Simulation summary

BaAgScS₃ (#62), Ag-on-Ba antisite defect (Ag_Ba), growth conditions giving the lowest defect formation energy / r²SCAN with HSE06 band edges / defect formation energy at mid-gap 0.30 eV
(112) LiPd₂Tl surface (#139), top layer LiPd₂Tl, then LiPd₂Tl / r²SCAN / mean of the two principal surface stresses (tension positive) 0.9 N/m
Sn₅W₈O₂₂ (#176) / r²SCAN / calculated SOC-corrected minimum direct gap 1.69 eV
Zr3SiO8 (I-42m), Cl on O's site, site 8i at 0.2 0.2 0.42 / r²SCAN with HSE06 band edges (remark: further charges may be stable) / (0/1+) level relative to the valence band maximum 4.87 eV / donor ionization energy (0/1+) 0.78 eV